Calculated properties

When Ru₅CuAl₆ (space group Cmmm) (-1.2% strain applied along the [001] axis) is calculated with GGA-PBEsol, the lattice constant a is 5.977 Å, the lattice constant b is 17.75 Å, the lattice constant c is 2.966 Å, the density is 7.711 g/cm³, the mean distance to the nearest neighbour is 2.548 Å and the shortest distance from Al to its first shell of neighbours is 2.534 Å.
We ran GGA-PBE on In₆Sb₅Bi (space group P-4m2) and found that its lattice constant a is 4.720 Å, its lattice constant c is 19.99 Å, its density is 5.618 g/cm³ and its mean distance to the nearest neighbour is 2.884 Å.
We ran GGA-PBEsol on Ga₂B₃P₅ (space group Imm2) and found that its lattice constant a is 3.415 Å, its lattice constant b is 17.16 Å, its lattice constant c is 4.976 Å, its density is 3.721 g/cm³, its mean distance to the nearest neighbour is 2.052 Å and its shortest distance from P to its first shell of neighbours is 1.991 Å.
When CuGaSi (space group P4/nmm) is calculated with GGA-PBE, the lattice constant a is 4.223 Å, the lattice constant c is 5.482 Å, the density is 5.483 g/cm³, the mean distance to the nearest neighbour is 2.495 Å, the shortest distance from Si to its first shell of neighbours is 2.444 Å and the longest distance from Si to its first shell of neighbours is 2.595 Å.